| Compound | Space group | System | Functional | Remark | Result |
|---|---|---|---|---|---|
| amorphous InGaZnO4 generated with a cooling rate of 3 K/ps | - | nearest metal to an H on metal at an O vacancy holding one H (charge +1) | LAK ΔSCF on r2SCAN geometries | not checked against measurements; a learned potential made the glass; some sites include a lasting rearrangement of the glass | 1-sigma scatter of the In 3d core-electron binding energy shift (ΔCEBE) across 5 sites where the atom concerned is indium 0.43 eV; 1-sigma scatter of the Zn 2p core-electron binding energy shift (ΔCEBE) across 7 sites where the atom concerned is zinc 0.32 eV |
| one Re atom on free-standing monolayer 1H-TaS2 with one Ta vacancy | - | where it lands, in a periodic sheet of 47 atoms | rev-vdW-DF2 | - | vacuum level on the atom's side minus Fermi level 5.78 eV |
| polar orthorhombic (Pca21) Hf0.5Zr0.5O2 with Lu on 6.25% of the cation sites and compensating vacancies on 1.56% of the O sites | - | (001) film at +2% biaxial strain, one quasi-random Hf15Zr15Lu2O63 cell | DFT (LDA) | not checked against measurements | calculated energy gap (counting any defect levels) 3.35 eV |
| Zn | P63/mmc, no. 194 | shear displacement of 1/3[1-100] across the (0001) slip plane | RPBE on r2SCAN geometries | not checked against measurements | unstable stacking energy, atoms relaxed only perpendicular to the fault plane 100 mJ/m²; generalized stacking fault energy (GSFE) at the end of the slip path, relaxed only normal to the fault plane 88.1 mJ/m² |
| bare C54-TiSi2(001) | - | Cl atom (bonded to H, and to Ti of the surface) of intact adsorbed HCl, coverage 0.64 per nm² | PBEsol ΔSCF on r2SCAN+rVV10 geometries | not checked against measurements; the thin slab distorts; the surface is metastable, as it has a lower form; at best metastable, as a reacted form is lower | Cl 2p3/2 BE shift (after adding the work function of the surface without adsorbates, reference: Cl attached to H in HCl vapor) -2.50 eV |
| gas-phase reaction Pt(CH2CHCH2)2 → Pt + CH2CHCH2CH2CHCH2 | - | - | RPBE//PBE0-D3(BJ) | the same calculation in ωB97M-V missed its lab check on main-group barriers; the saddle lies below the separated products; the products need a change of spin | single-step activation enthalpy at 298 K 199.5 kJ mol⁻¹ |
| Rh7B3 | P63mc, no. 186 | r2SCAN structure | r2SCAN + Boltzmann transport with a constant relaxation time | this method missed its lab check on Hall coefficients for a constant mean free path | ordinary R_H at 295 K (H ∥ a, low-field limit, negative if electron-like) -1.17 ×10⁻¹⁰ m³/C; low-field ordinary R_H (295 K, H ∥ c) 3.34 ×10⁻¹⁰ m³/C; direction-averaged ordinary low-field Hall coefficient R_H at 295 K (negative for electrons) 0.336 ×10⁻¹⁰ m³/C |
| β-Si3N4(0001) with 6.0 × 10¹⁴ cm⁻² OH and 6.0 × 10¹⁴ cm⁻² NH | - | reaction O-[C4H12NSi]* + HfCl4 → O-HfCl3* + [C4H12NSi]Cl at a full inhibitor layer of bis(dimethylamino)dimethylsilane (bound by SiMe2(NMe2)2 + H* → SiC4H12N* + C2H7N; 2.0 per nm²), 1.50 nm² cell, gas at 10 Pa | transition-state theory on ωB97M-V//r2SCAN+rVV10 | not checked against measurements; the slab has a lower form; with estimated vibrations | log k (base 10, k in s⁻¹) for the surface reaction from the adsorbed state at 250 °C -9.2 |
| GaAs | - | interstitial H, in the lowest form on its migration path | DFT-PBEsol | the same calculation in r2SCAN missed its lab check | relaxation volume in charge state -1 with the Fermi level at the valence band maximum 1.6 Å³; V_rel (q = -1, E_F = CBM) -15.5 Å³ |
| the gas-phase oxidative addition Rh(Me-amd)(CO) + SiH4 → RhH(Me-amd)(SiH3)(CO) | - | Me-amd: N,N'-dimethylacetamidinate | ωB97M-V//ωB97X-D3(BJ) | this method missed its lab check on transition metals' reaction enthalpies; the bond is only partly broken in the product | Δ_rH(298 K) -155.1 kJ mol⁻¹; Gibbs free energy of the products relative to the reactants at 100 °C and 1 bar -98.8 kJ mol⁻¹; Gibbs free energy of the products relative to the reactants at 200 °C and 1 bar -83.5 kJ mol⁻¹; Gibbs free energy of the products relative to the reactants at 300 °C and 1 bar -68.4 kJ mol⁻¹; Gibbs free energy of the products relative to the reactants at 400 °C and 1 bar -53.4 kJ mol⁻¹ |
| Nb on W's site beside N on Se's site in free-standing monolayer 2H-WSe2 | - | - | DFT-HSE06 | such sites, shapes and spins missed their lab check | separation between the Nb atom and its closest neighbour, N, for q = -1 2.03 Å; Bader net charge on niobium in charge state -1 1.65 e; separation between the N atom and its closest neighbour, W, for q = -1 1.99 Å; Bader net charge on nitrogen in charge state -1 -1.31 e; total spin magnetization for charge state -2 0.0 μ_B; separation between the Nb atom and its closest neighbour, N, for q = -2 2.05 Å |
| interstitial H in amorphous In-Zn oxide (In:Zn = 1:3) | - | mean over samples, Fermi level at the conduction band minimum, against ½H2 | HSE06 (relaxed in HSE06) | a learned potential made the glass; the activation energy is too high, to judge by measurements | formation plus migration energy for long-range diffusion, from the lowest-energy site, charge state +1 0.07 eV |
| bare Ru(0001) | - | MoCl5 adsorbed on a full inhibitor layer of butylphosphonic acid (bound by BuPO3H2 → PC4H10O3* + ½ H2; 5.7 per nm²), less one molecule per cell,, 1.57 nm² cell, gas at 10 Pa | transition-state theory on optB88-vdW//r2SCAN+rVV10 | not checked against measurements; each molecule is taken to wait as the bound ion; the adsorbed precursor is ionized, so this holds only at about one per cell; the reference layer relaxed to a lower form; with estimated vibrations | log10(θ) at adsorption-desorption equilibrium for the intact molecule, 400 °C, reactions ignored -0.1 |
| wurtzite AlN | P63mc | Au on Al's site, charge +1, 3 unpaired electrons | DFT-HSE06 | from a small supercell, whose images affect the defect strongly | d(Au–N) for the 4 closest N atoms 2.11 Å; longitudinal force constant Φ_L(Au–N) for the 4 N atoms nearest to Au 5.4 eV/Å² |
| bulk solid phase of NiCl2 | R-3m | etch reaction NiCl2(s) + 2 Hacac(g) → Ni(acac)2(g) + 2 HCl(g) | ωB97M-V//r2SCAN+rVV10 | only r2SCAN+rVV10 has a lab check's verdict; another spin state is close in energy | overall reaction energy per atom removed 2.11 eV |
| dissociative electron capture by gaseous SnF3I to give SnF2I + F⁻ | - | - | CCSD(T)//ωB97X-D3(BJ) | not checked against measurements | minimum energy thermochemically required for the reaction at 0 K 1.30 eV |